{"compound": "WMoCo6", "space_group": "P-6m2, hexagonal", "system": "external pressure of 15 GPa", "method": "DFT-PBE", "density of states within about 0.2 eV of the Fermi level [states/eV per atom]": 0.719, "spin polarisation near the Fermi level [%]": -8.95, "largest spin moment on one atom [μB]": 0.337}
{"compound": "HfZr3Cu2", "space_group": "P2/m, monoclinic", "method": "PET-OMat-S (machine-learned potential)", "formation energy [eV/atom]": -0.14}
{"compound": "bismuth(III) oxide", "space_group": "P-3m1, trigonal", "method": "DFT-PBEsol", "formation energy [eV/atom]": -1.17, "measured": "Bi2O3 (P21/c): formation enthalpy = -570.7 kJ/mol (298 K)"}
{"compound": "Al2AsSb", "space_group": "R3m, rhombohedral", "system": "biaxially strained by +1.6% in the (10-10) plane", "method": "DFT (LDA)", "lowest optical phonon at the zone centre (negative if imaginary) [cm⁻¹]": 62.19}
{"compound": "CsMgF3", "space_group": "Pm-3m", "method": "DFT (r2SCAN)", "Poisson's ratio (Hill average)": 0.254, "longitudinal speed of sound in a polycrystal [km/s]": 5.230, "transverse speed of sound in a polycrystal [km/s]": 3.002, "elastic Debye temperature [K]": 405.6}
{"compound": "cubic perovskite SRO", "method": "WC", "remark": "doubtful", "net magnetic moment [μB/atom]": 0.29, "measured": "SrRuO3 (orthorhombic perovskite, Pnma): saturation moment per atom = 0.28 μB"}
{"compound": "calcium fluoride", "space_group": "Fm-3m, cubic", "system": "shear strain of +2.25% between the [001] and [110] directions", "method": "revPBE", "energy relative to the unstrained cell [meV/atom]": 0.561, "shear stress [GPa]": 0.540}
{"compound": "ScPb2NbO6", "space_group": "P4/mmm, tetragonal", "method": "mBJ", "remark": "doubtful", "mean electron effective mass [m_e]": 0.55}